At the DFT-r2SCAN level, TaSr5N4F2 [Amm2] shows a ΔE to next VB (same spin) of 1.68 eV.
According to DFT-r2SCAN, Pd3CaRb2F12 [P-1] has a ΔE to next VB (same spin) of 0.02 eV.